Simulation summary

We ran r²SCAN-D4//ωB97X-D3(BJ) on the gas-phase dissociative ionization e⁻ + Mg(SH) → Mg + SH⁺ + 2 e⁻ (remark: not checked against measurements) and found that its 0 K thermochemical threshold energy is 12.61 eV. When Si dangling bond (two Si and one O back bonds) near the interface of HfO2 on Si(001) with a SiO2 interlayer (0.6 Å into the Si from interface 1, the upper (001) face of Si against SiO2, total charge 0, reaction: Si• + H2 → Si-H + H) is calculated with HISS (remark: one path at one site in one model; the released atom ends up bonded, not free; the same calculation in HSE06 missed its lab check), the barrier for the forward reaction is 1.37 eV, the ETS − EFS is 0.86 eV and the ΔE_rxn is 0.52 eV. When an N atom (bonded to 2 C and Si, and to Si of the surface; one of 2 alike) of intact adsorbed SiH2(NMe2)2 on bare CoSi2(111) slab whose topmost trilayer is Si–Co–Si (coverage = 0.91/nm2) is calculated with RPBE ΔSCF on r²SCAN+rVV10 geometries (remark: not checked against measurements; partly dissociated, with a bond stretched by over 18%), the core-level N 1s binding-energy shift (relative to N bonded to 2 C and Si in gaseous SiH2(NMe2)2, after adding the adsorbate-free surface's work function) is -0.15 eV. We ran r²SCAN with HSE06 band edges + a polaron self-interaction correction on Nb on Bi's site in Aurivillius-phase SrBi2Ta2O9 (Cmc21) (remark: less sure for a partly filled d or f shell; the host's gap is unsure) and found that its (+2/+1) double donor level above the valence band is 3.32 eV and its (+2/+1) double donor level below the conduction band is 0.45 eV. We ran B2GP-PLYP-D3(BJ)//ωB97X-D3(BJ) on the unimolecular gas-phase decomposition of AlF(OH) to AlF + OH (remark: not checked against measurements) and found that its bond strength (BDE, 0 K) is 3.33 eV. We ran ωB97M-V/C-PCM//B3LYP-D4 with no outer waters and a literature proton hydration energy on the acid dissociation [SeO2(OH)2] ⇌ [SeO3(OH)]⁻ + H⁺ in water (remark: the same calculation in ωB97M-V/SMD missed its lab check) and found that its pK_a at 25 °C is -7.9. When the gas-phase dissociative electron attachment e⁻ + TiCl3(NMe2) → TiCl2(NMe2)⁻ + Cl is calculated with PBE0-D3(BJ)//ωB97X-D3(BJ) (remark: not checked against measurements), the 0 K thermochemical threshold energy is 2.92 eV. We ran ωB97M-V//ωB97X-D3(BJ) on the gas-phase reaction ScOBr⁻ → ScBr⁻ + O (remark: not checked against measurements) and found that its ΔE of dissociation at 0 K is 7.08 eV.